First-principles data

formula; symmetry; theory; remark; energy of mixing ΔE_mix (reference states: Ca3V2O8 and Ca3Nb2O8, both in space group C2/m) [meV atom⁻¹]
Ca3NbVO8; Cm; r²SCAN0; doubtful: the cell and its end members may not have kept one structure; 13.84